crystal; space group; theory; remark; mixing enthalpy with respect to P2/m Th2NAsO and P2/m Th2PAsO [meV/atom]
Th4PNAs2O2; Pm; HSE06; doubtful: it includes the strain energy of another functional's geometry; 68.03